DFT results

substrate-free HfO2 film 6 cation layers thick, cut parallel to the (001) plane of the monoclinic P21/c crystal, H2O coverage of 2 per 26 Å² on each side by r2SCAN+rVV10 (remark: not checked against measurements; sensitive to the arrangement of H; the k-mesh can miss a band edge) => electron affinity (EA) based on the bulk conduction band edge, averaged over the top and bottom surfaces 1.73 eV
substrate-free ZrO2 film 6 cation layers thick, cut parallel to the (100) plane of the monoclinic P21/c crystal, HCl coverage of 1 per 28 Å² on each side by one-shot HSE06 on r2SCAN+rVV10 orbitals and geometries (remark: not checked against measurements; sensitive to the arrangement of H; the k-mesh can miss a band edge) => electron affinity (EA) based on the bulk conduction band edge, averaged over the top and bottom surfaces 4.11 eV
a free-standing (001) film of 6 cation layers cut from anatase (I41/amd) TiO2, 2×2 cell, with 1 NH3 taken up on each face per 57 Å² cell by one-shot HSE06 on r2SCAN+rVV10 orbitals and geometries (remark: not checked against measurements; sensitive to the arrangement of H; one-shot gaps come out too wide in this compound; the k-mesh can miss a band edge) => Eea averaged over the two sides 4.66 eV, calculated band-gap energy (counting any surface states) 3.58 eV
T-phase (P42/nmc) Hf0.5Zr0.5O2 (101) film with 3 layers of metal ions and vacuum on both sides, pristine surface, alternating planes of hafnium and zirconium, indexed using lattice parameters 3.6, 3.6 and 5.2 Å by r2SCAN+rVV10 (remark: not checked against measurements; it may have no barrier to the lower form; only metastable; the k-mesh can miss a band edge) => E_vac − E_CBM(bulk) at the surface with the higher vacuum level 2.86 eV, Eea relative to the bulk conduction-band edge (face with the lower vacuum energy) 2.82 eV
freestanding Al2O3 thin film with (100) surfaces and 6 cation layers derived from the bulk θ structure (C2/m), orientation referred to a 11.8 Å × 2.9 Å × 5.6 Å cell, 2×1 periodic cell, after adsorption of 1 H2O per 33 Å² on each face by r2SCAN+rVV10 (remark: not checked against measurements; sensitive to the arrangement of H; the k-mesh can miss a band edge) => electron affinity (EA) based on the bulk conduction band edge, averaged over the top and bottom surfaces 0.21 eV